Calculated properties

formula & theory & result \\
\hline
Σ27(115) rhodium grain boundary with oxygen segregated to interstitial position 1 and chlorine to the spacious substitutional position & r2SCAN (our DFT code, relaxing) & segregation energy per defect -2.06 eV; interfacial energy of the grain boundary -2.09 J/m^2; excess volume V$_{ex}$ 1.56 Å; resistance-area product 0.6944 fΩ m² \\
As-on-Si substitution with 7 Ti and 1 Si neighbours in the film of the a-Ti$_{0.50}$Si$_{0.50}$-on-Si contact (site 8, sample 1) & HSE06+SOC & segregation energy E$_{seg}$ from the bulk -1.24 eV; electron SBH shift -0.0153 eV \\
Ru grain boundary on (11$\bar{2}$1) with interstitial hole 1 occupied by C & PET-MAD (a learned potential) & segregation energy per defect -0.276 eV; excess volume V$_{ex}$ 0.305 Å \\
second form of the Σ11(113) GB in molybdenum with an interstitial sulfur impurity in cavity 1 & PET-MAD (a learned potential) & segregation energy per defect -2.53 eV; interfacial energy of the grain boundary 1.33 J/m^2; excess volume V$_{ex}$ 0.346 Å \\
Se-for-Si substitution at plane 5, site 8 (4-fold coordinated by Si) in wide sample 1 of the a-Ti$_{0.50}$Si$_{0.50}$-on-Si contact & r2SCAN (VASP, relaxed) & segregation energy E$_{seg}$ from the bulk -0.193 eV; electron SBH shift -0.314 eV; added volume ΔV from the dopant 1.81 Å³ \\
Ir Σ11(113) GB (2× supercell) with S substituted at its most open site & LDA (SIESTA, on a learned potential's structure, single-ζ) & resistance-area product 0.634 fΩ m² \\
Σ13(510) molybdenum grain boundary decorated with one carbon atom in each of interstitial voids 2 and 3 & PET-MAD (a learned potential) & segregation energy per defect -0.823 eV; interfacial energy of the grain boundary 0.641 J/m^2; excess volume V$_{ex}$ 0.607 Å \\
Ga impurity with 2 germanium and 2 silicon neighbors in a cavity of the amorphous Ti$_{0.50}$(Si,Ge)0.50 overlayer contacting the Si$_{0.5}$Ge$_{0.5}$ substrate (site 3 of sample 11) & a tunnelling model on r2SCAN (VASP, relaxed) & log10 of the specific contact resistivity in Ω·cm² -9.12 \\